First-principles data

Q: What does HSE06 give for Ge substituting for P in RbZnP (space group P-6m2) (1 in 12)?
A: The computed largest energy gap near the Fermi level is 1.119 eV and the computed gap between the highest occupied and lowest unoccupied levels is 0.000 eV.

Q: What does PBEsol give for a (101) thin film of In₂Pt (thickness ~11 Å, Ga replacing the outermost In atoms)?
A: The workfunction is 4.47 eV.

Task: estimate the PBEsol result for Fr2NaLi3P2 (space group Pm).
Answer: mass density 4.296 g/cc, mean nearest-neighbour (NN) spacing 2.793 Å, lattice constant a 6.784 Å, unit-cell parameter b 4.491 Å, lattice constant c 7.001 Å and β angle of the conventional unit cell 90.55 degrees

Task: estimate the HSE06 result for the (110) surface plane of Zn₂Hf₃ (space group P4/mmm) (thickness t = 9.1 Å).
Answer: near-Fermi-level density of states (DOS, window half-width ≈ 0.2 eV) 0.671 states/eV per atom

Task: estimate the HSE06 result for a neutral oxygen-site vacancy (site 1 of 3) in GeSi₄O₁₀ (space group F222) (30-site supercell).
Answer: computed largest energy gap near the Fermi level 5.679 eV and computed gap between the highest occupied and lowest unoccupied levels 5.679 eV

Task: estimate the LDA result for the (101̄1) surface plane of trigonal barium disilicide (thickness t = 11.6 Å).
Answer: near-Fermi-level density of states (DOS, window half-width ≈ 0.2 eV) 0.452 states/eV per atom

Task: estimate the PBEsol result for CdHg2Zn2S5 (space group R3m).
Answer: volume 22.7 A^3/atom

Q: What does r2SCAN give for Ir₃Y₂Si₅ (space group C2/c)?
A: The lattice constant a is 12.82 Å, the unit-cell parameter b is 9.938 Å and the lattice constant c is 5.815 Å.

Task: estimate the PBEsol result for a neutral Ti vacancy (15-fold site) in Ti10ZnSb5 (space group C2) (32-atom cell, from the pure elements).
Answer: defect formation enthalpy ΔHf 1.79 eV

Q: What does r2SCAN+rVV10 give for Ge₄Zn₂O₄Br₃Cl (space group P1)?
A: The mass density is 4.900 g/cc, the mean nearest-neighbour (NN) spacing is 2.145 Å, the lattice constant a is 6.093 Å, the unit-cell parameter b is 6.725 Å, the lattice constant c is 6.992 Å and the average distance between Cl and its 2 nearest neighbours is 2.439 Å.

Task: estimate the PBEsol result for the (110) surface plane of FeVTa₂ (space group P4/mmm) (thickness t = 6.5 Å).
Answer: surface formation energy 2.94 J m⁻²

Task: estimate the HISS result for a (001) thin film of Al₃Ga₂Zr (≈12-Å-thick layer with the outermost Al substituted by In, indices in the ordered crystal's lattice basis) (remark: doubtful).
Answer: workfunction 4.00 eV